DFT results

Q: What does HSE06 hybrid DFT give for the (11-20) surface of PbAl2ZrO6 [P-3m1] (5.2 Å film)?
A: The ionization energy is 5.24 eV.

Q: What does r2SCAN meta-GGA give for the (110) surface of BaMnAs2O8 [C2/m] (8.9 Å film) (remark: not the ground state)?
A: The ionization energy is 6.56 eV.

Task: estimate the DFT (PBEsol) result for the (010) surface of FeBi2F8 [C2/m] (3.7 Å film).
Answer: ionization energy 4.11 eV

Task: estimate the HSE06 hybrid DFT result for the (110) surface of antifluorite dimagnesium germanide [Fm-3m] (11.2 Å film).
Answer: ionization energy 4.13 eV

Task: estimate the DFT (PBEsol) result for the (11-20) surface of SrPtO3 [R-3] (8.3 Å film).
Answer: ionization energy 4.53 eV

Q: What does DFT-LDA give for the (010) surface of Mg2HgSe3 [Cc] (19.1 Å film)?
A: The ionization energy is 6.08 eV.

Task: estimate the HSE06 hybrid DFT result for the (010) surface of ScInZnSe3 [P21/m] (3.9 Å film).
Answer: ionization energy 6.12 eV

Q: What does r2SCAN meta-GGA give for the (010) surface of Al2Si2O7 [P2_1/c] (4.7 Å film)?
A: The ionization energy is 7.74 eV.

Task: estimate the r2SCAN meta-GGA result for the (010) surface of CsCNSe [Pnma] (12.7 Å film).
Answer: ionization energy 5.32 eV

Q: What does r2SCAN meta-GGA give for the (11-20) surface of La2AsBi [R-3m] (8.9 Å film)?
A: The ionization energy is 3.61 eV.

Task: estimate the DFT (PBEsol) result for the (110) surface of In2SbBi [I-42d] (9.4 Å film).
Answer: ionization energy 4.35 eV

Task: estimate the MGGAC result for the (100) surface of InAl4PSb4 [I-4] (19.2 Å film).
Answer: ionization energy 5.62 eV

Q: What does DFT-LDA give for the (100) surface of AgZn2BO4 [I-42m] (4.7 Å film)?
A: The ionization energy is 6.61 eV.

Task: estimate the vdW-DF result for the (001) surface of Lu2TiO5 [Cmcm] (10.3 Å film).
Answer: ionization energy 4.52 eV

Task: estimate the r2SCAN meta-GGA result for the (101) surface of Cu2ZnCl4 [I-42m] (14.2 Å film).
Answer: ionization energy 5.73 eV

Q: What does HSE06 hybrid DFT give for the (010) surface of tin sesquiselenide (Sn2Se3) [Pnma] (4.0 Å film)?
A: The ionization energy is 6.24 eV.